First-principles data

Q: What does HSE06 give for ThMo6Se6S2 (R-3, #148)?
A: The computed energy band gap is 1.3 eV.

Task: estimate the HSE06 result for Sr6Ce2O9 (C2/m, #12).
Answer: computed energy band gap 1.7 eV

Task: estimate the PBEsol result for TbMoSi (Pmmn, #59) (remark: 4f levels left out).
Answer: computed energy band gap 0.0 eV

Q: What does HSE06 give for GdSn2TaV8O28 (P21, #4)?
A: The computed energy band gap is 4.1 eV.

Q: What does HSE06 give for Sr7ZnMn16F48 (P-31m, #162)?
A: The computed energy band gap is 4.8 eV.

Q: What does HSE06 give for MgVO2 (I41/amd, #141)?
A: The computed energy band gap is 2.8 eV.

Task: estimate the HSE06 result for AgCuGa2Te2Se2 (C2).
Answer: computed energy band gap 1.2 eV

Q: What does HSE06 give for AlAsO4 (aluminum arsenate) (P21/c, #14)?
A: The computed energy band gap is 4.0 eV.

Q: What does DD-RSH-CAM with spin-orbit coupling give for MgAl4As4Te (Pca21, #29)?
A: The computed energy band gap is 2.4 eV.

Task: estimate the r2SCAN result for Li5ScF8 (P4332, #212).
Answer: computed energy band gap 7.3 eV

Q: What does PBEsol give for Nb2PSe2 (P63/mmc, #194)?
A: The computed energy band gap is 0.0 eV.

Task: estimate the r2SCAN+U result for Li2Ni31O32 (P-3m1).
Answer: computed energy band gap 3.5 eV

Q: What does DD-r2SCANH with spin-orbit coupling give for HgTiO3 (P21/c)?
A: The computed energy band gap is 4.4 eV.

Q: What does HSE06 give for TlMg7ScSi7F48 (P1, #1)?
A: The computed energy band gap is 6.9 eV.

Q: What does r2SCAN+rVV10 give for PbLaBi4OSe8 (Cm, #8)?
A: The computed energy band gap is 0.0 eV.

Q: What does r2SCAN give for La2Sc3RuSn2 (P4/mmm, #123)?
A: The computed energy band gap is 0.0 eV.